amorphous SiO2 film surface with an areal OH density of 4.1/nm², reaction O-H* + Ir(MeCp)(chd) → O-Ir(chd)* + MeCpH (Ir(MeCp)(chd) = (1,3-cyclohexadiene)(methylcyclopentadienyl)iridium) at a full inhibitor layer of (dimethylamino)trimethylsilane (bound by SiMe3(NMe2) + H* → SiC3H9* + C2H7N; 2.8 per nm²), less one molecule per cell,, simulation cell cross-section 1.45 nm² / r²SCAN+rVV10 (remark: one patch of a glass that a learned potential made; the slab has a lower form) / Bader charge of the reacting O atom at the transition state: -1.43 e / Bader charge of the reacting H atom at the transition state: 0.41 e / Bader charge of the reacting Ir atom at the transition state: 0.65 e / Bader charge of the reacting C atom at the transition state: -0.20 e
amorphous HfO2 film surface with an areal OH density of 6.7/nm², reaction Hf(NMe2)4 → HfC8H24N4(H)* (in which the surface's O-H bond parts, with what it took from the surface in brackets; Hf(NMe2)4 = tetrakis(dimethylamido)hafnium) at a full inhibitor layer of butanoic acid (bound by nPrCOOH + OH* → C4H7O2* + H2O; 5.0 per nm²), simulation cell cross-section 1.19 nm² / r²SCAN+rVV10 (remark: a surface atom is drawn up, over an unknown barrier; an unconfirmed saddle; one patch of a glass that a learned potential made) / Bader charge of the reacting O atom at the transition state: -1.23 e / Bader charge of the reacting H atom at the transition state: 0.46 e / Bader charge of the reacting N atom at the transition state: -1.18 e